Calculated properties

| Compound | Symmetry | System | Functional | Average outward displacement of the defect's nearest neighbors [Å] | Maximum host-atom displacement [Å] |
|---|---|---|---|---|---|
| rhombohedral InGaSeTe | R3m | Vac_{In}^0 center, under +1% of biaxial strain in the (0001) plane (on the ordered crystal's own axes), 28-atom cell | PBE+D3(BJ) | -0.519 | 0.875 |
| rhombohedral In2Ga2P3As | R3m | P_{As}^0 center, 32-atom cell | r²SCAN | -0.055 | 0.065 |
| tetragonal KMgAs | P4/nmm | Vac_{K}^0 center, 24-atom cell | GGA-PBE | -0.013 | 0.166 |
| rhombohedral GaAlP2 | R3m | Vac_{Ga}^0 center, under +4.5% of biaxial strain in the (0001) plane ({111} on the underlying cubic axes), 28-atom cell | GGA-PBEsol | 0.100 | 0.182 |
| rhombohedral GeSb2S4 | R3m | Vac_{Sb}^0 center (site 2 of 2), 28-atom cell | rev-vdW-DF2 | 0.073 | 0.373 |
| 3R graphite (carbon) | - | Vac_{C}^0 center, 32-atom cell | rev-vdW-DF2 | 0.029 | 0.029 |
| orthorhombic PdPt3S4 | Fmmm | Vac_{S}^0 center, 24-atom cell | r²SCAN | -0.067 | 0.143 |
| TaSiC2 | P3m1 | neutral Si-on-Ta antisite (site 3 of 3), 36-atom cell | GGA-PBE | -0.170 | 0.435 |
| orthorhombic SnSiO4 | Cmmm | Vac_{Sn}^0 center, under +2% of biaxial strain in the (001) plane ({001} on the underlying tetragonal axes), 24-atom cell | GGA-PBEsol | 0.068 | 0.223 |
| YPaO4 | I41/amd | neutral Pa vacancy, 24-atom cell | GGA-PBEsol | 0.126 | 0.161 |
| hexagonal Hf9W4S | P63/mmc | Hf_{W}^0 center (next to 6 Hf and 6 W), 28-atom cell | GGA-PBEsol | 0.038 | 0.040 |
| K3TaNb2O9 | P4mm | neutral O vacancy (site 5 of 6), 30-atom cell | GGA-PBE | 0.073 | 0.119 |
| rhombohedral manganese monosulfide | R-3m | Vac_{S}^0 center, 28-atom cell | r²SCAN | -0.164 | 0.398 |
| A15 Nb3Ga | Pm-3n | Vac_{Ga}^0 center, 32-atom cell | r²SCAN | 0.009 | 0.022 |
| hexagonal Ge3Si | P-6m2 | Vac_{Ge}^0 center (next to 1 Ge and 3 Si), 32-atom cell | r²SCAN | -0.090 | 0.307 |
| Ga6P3AsSb2 | Pm | neutral Sb-on-P antisite (site 3 of 3), 24-atom cell | GGA-PBEsol | 0.172 | 0.224 |
| tetragonal Ba2TiTaO6 | P4/mmm | Vac_{O}^0 center (next to 1 Ta and 1 Ti), 30-atom cell | GGA-PBEsol | 0.038 | 0.039 |
| HfZr3Nb2N6 | P-6m2 | neutral Zr vacancy (site 1 of 2), 48-atom cell | r²SCAN | 0.067 | 0.073 |
| cubic Laves phase cerium dialuminide | - | Ce_{Al}^0 center, 24-atom cell | GGA-PBEsol | 0.137 | 0.153 |
| Ba3HfPb2O9 | P4/mmm | neutral O vacancy (site 2 of 4), 30-atom cell | r²SCAN | -0.049 | 0.213 |
| titania-II | - | Vac_{Ti}^0 center, 24-atom cell | r²SCAN | 0.149 | 0.333 |
| monoclinic YGa2Al3N6 | Cm | Ga_{Al}^0 center (site 1 of 3), 36-atom cell | GGA-PBE | 0.053 | 0.061 |
| tetragonal Ba3GeO5 | I4/mcm | Vac_{Ba}^0 center (10-fold site), 36-atom cell | LDA | 0.205 | 0.290 |
| cubic trichromium silicide | Pm-3n | Si_{Cr}^0 center, 32-atom cell | GGA-PBEsol | 0.006 | 0.022 |
| InGaCuO4 | R3m | neutral Ga vacancy, 28-atom cell | GGA-PBE | 0.190 | 0.302 |
| tetragonal SrSe2 | I4/mcm | Vac_{Se}^0 center, 24-atom cell | GGA-PBEsol | -1.156 | 1.156 |
| trigonal WMoAl10 | P312 | Vac_{Al}^0 center (site 3 of 5), 48-atom cell | GGA-PBEsol | -0.041 | 0.109 |
| tetragonal MgAg2SiS4 | I-4 | Vac_{Mg}^0 center, 32-atom cell | GGA-PBEsol | -0.152 | 0.213 |
| monoclinic Hf6Al2CN | C2/m | Vac_{Al}^0 center, 30-atom cell | r²SCAN | -0.022 | 0.077 |
| In2AlP3 | P3m1 | neutral P vacancy (next to 3 Al and 1 In), 24-atom cell | r²SCAN | -0.094 | 0.729 |
| ScGe2SbTe5 | P3m1 | neutral Te vacancy (next to 3 Ge and 3 Sc), 36-atom cell | rev-vdW-DF2 | -0.193 | 0.555 |
| trigonal WMoS2Te2 | P3m1 | Mo_{Te}^0 center (next to 3 Mo), 24-atom cell | rev-vdW-DF2 | -0.071 | 0.096 |